formula, system, functional, remark, C_Q (e²qQ/h) of ⁷¹Ga [MHz], asymmetry parameter of the nuclear quadrupole interaction
amorphous Ga-Zn oxide (Ga:Zn = 1:1), "Ga atom (with a share of the trapped electrons; neighbours O at 1.91, 1.92 and 2.05 Å; nearest metal Zn at 2.42 Å; 4.29 Å from the defect) at interstitial H (charge -1; as a hydroxyl; nearest metals Zn at 2.4 Å, Zn at 2.5 Å, Ga at 2.6 Å, Ga at 2.7 Å and Zn at 2.7 Å)", r²SCAN, such values missed their lab check; a learned potential made the glass; metals trap two of the electrons; includes a lasting rearrangement of the glass, -24.6, 0.67
amorphous In-Ga-Zn-O (In:Ga:Zn = 3:2:1), "Ga atom (bonded to 4 O; 3.44 Å from the defect) at an O vacancy holding one H (charge +1; as H on metal; the missing O was bonded to 2 In and 2 Ga; nearest metals Ga at 1.8 Å, Ga at 2.1 Å, In at 2.5 Å, In at 2.6 Å and In at 3.6 Å)", r²SCAN, such values missed their lab check; a learned potential made the glass, 17.5, 0.10